* Si2N2O (amorphous, surface groups per nm²: 1.7 NH2, 3.4 OH, 3.4 NH), etch step (*N)(*O)2Si(NH2) + HF(g) + HF(g) → (*O)2SiF(NH2) + *NH + HF(g) (HF breaking the Si-N back bond, with a second HF as the proton's relay), Si site with initial bond lengths Si-O 1.63, 1.64 Å and Si-N 1.71, 1.72 Å, breaking the 1.72 Å bond, 1.18 nm² cell: r2SCAN+rVV10 (remark: its edge-sharing tetrahedra may be unusually reactive; one patch of a glass that a learned potential made; one site of one small amorphous model; the surface is metastable, as it has a lower form) length of the new Si-F bond in the product 1.62 Å, length of the new N-H bond in the product 1.01 Å